Relaxed structures from a DFT study of the gas-phase ligand exchange W(CH3)6 + SiH3N(CH3)2 → W(N(CH3)2)(CH3)5 + SiH3CH3

They can include metastable forms and fragments. Learned potentials proposed many of the starting structures.

A free molecule (7 C, 21 H, 1 N and 1 W atoms, singlet), relaxed in ωB97X-D3(BJ):
30
pbc="F F F"
W -0.037 -0.274 -0.299
C -0.32 -2.424 -0.051
H 0.228 -2.988 -0.824
H -1.369 -2.752 -0.052
H 0.121 -2.696 0.926
C -1.725 -0.38 1.082
H -2.509 -1.122 0.887
H -2.192 0.624 1.105
H -1.311 -0.566 2.092
C -1.741 -0.505 -1.643
H -1.408 -0.777 -2.658
H -2.493 -1.233 -1.311
H -2.233 0.483 -1.715
C 0.51 0.858 -2.077
H 0.69 0.17 -2.919
H 1.449 1.401 -1.879
H -0.254 1.581 -2.404
C 1.966 -1.112 -0.456
H 2.697 -0.287 -0.489
H 2.239 -1.792 0.367
H 2.059 -1.682 -1.395
C 1.22 0.869 2.154
H 0.535 1.013 3.01
H 1.589 -0.167 2.18
H 2.085 1.544 2.278
N 0.544 1.14 0.893
C 0.018 2.496 0.816
H 0.839 3.231 0.89
H -0.497 2.656 -0.143
H -0.703 2.689 1.632

A free molecule (7 C, 21 H, 1 N and 1 W atoms, singlet), relaxed in ωB97X-V:
30
pbc="F F F"
W -0.033 -0.269 -0.296
C -0.315 -2.413 -0.041
H 0.24 -2.983 -0.807
H -1.363 -2.746 -0.042
H 0.125 -2.676 0.94
C -1.717 -0.376 1.082
H -2.506 -1.116 0.891
H -2.183 0.63 1.107
H -1.302 -0.563 2.093
C -1.738 -0.489 -1.633
H -1.412 -0.749 -2.654
H -2.492 -1.221 -1.306
H -2.228 0.501 -1.691
C 0.517 0.85 -2.076
H 0.702 0.153 -2.913
H 1.458 1.395 -1.881
H -0.244 1.571 -2.417
C 1.965 -1.108 -0.463
H 2.698 -0.283 -0.497
H 2.244 -1.795 0.353
H 2.052 -1.674 -1.407
C 1.211 0.856 2.15
H 0.522 0.993 3.006
H 1.58 -0.182 2.17
H 2.078 1.528 2.288
N 0.546 1.138 0.89
C 0.006 2.485 0.807
H 0.819 3.231 0.883
H -0.507 2.639 -0.156
H -0.721 2.675 1.619
